DFT results

We ran r²SCAN+rVV10 on Zn4MnPo5 in I-4 and found that its mean atomic volume is 32 Å^3/atom.
We ran r²SCAN on GaRh2Sr3 in Pnma and found that its mean atomic volume is 28 Å^3/atom.
We ran r²SCAN+rVV10 on VTa2Te2Se4 in P3m1 and found that its mean atomic volume is 24 Å^3/atom.
When ZrUBaO6 in P-31c is calculated with r²SCAN, the mean atomic volume is 17 Å^3/atom.
We ran r²SCAN on Pt5PdV2 in Pbam and found that its mean atomic volume is 15 Å^3/atom.
When Pd6TaTi in P4/mmm is calculated with r²SCAN, the mean atomic volume is 15 Å^3/atom.
We ran r²SCAN+rVV10 on Bi2YK3Se6 in C2/m and found that its mean atomic volume is 30 Å^3/atom.
When Sn2NiMg2 in I41/amd is calculated with r²SCAN, the mean atomic volume is 21 Å^3/atom.
We ran r²SCAN+U on SnHfMnO6 in P42nm and found that its mean atomic volume is 11 Å^3/atom.
We ran r²SCAN on In3ZnY8 in P63mc and found that its mean atomic volume is 28 Å^3/atom.
When InYSr in P4/nmm is calculated with r²SCAN, the mean atomic volume is 36 Å^3/atom.
When Sr3Ag4Ge4 in Immm is calculated with r²SCAN, the mean atomic volume is 24 Å^3/atom.
We ran r²SCAN on Zn3CuHf2 in Pmm2 and found that its mean atomic volume is 16 Å^3/atom.
When Cu7Pd5 in C2/m is calculated with r²SCAN, the mean atomic volume is 13 Å^3/atom.
We ran r²SCAN on MnRh5Se8 in F-43m and found that its mean atomic volume is 20 Å^3/atom.
We ran r²SCAN on Pd4Zr2HfSb4 in I-42m and found that its mean atomic volume is 23 Å^3/atom.